With transition-state theory on r2SCAN+rVV10 (no better than guessing on published processes), we obtain for the initial uptake of MoCl5 after the inhibitor (dimethylamino)trimethylsilane (100 Pa; a layer with a one-molecule gap in each cell wherever it stays) on WO3 (amorphous, OH: 4.1 nm⁻², W native oxide model) vs SiO2 (amorphous, OH: 4.1 nm⁻²) (p_precursor = 10 Pa) (remark: this method missed its lab check on sticking probabilities; first steps on ideal surfaces, not a film's selectivity; one patch of a glass that a learned potential made; the limits are for a further step that takes 1 s or no time; the slab has a lower form; this approach missed its lab check on selectivity; uptake on oxidised W is rough) a lower limit of log10(uptake rate on oxidized W / uptake rate on SiO2) at 250 °C of -2.3 and an upper limit of lg(R_W,ox/R_SiO2) at T = 250 °C of 5.9.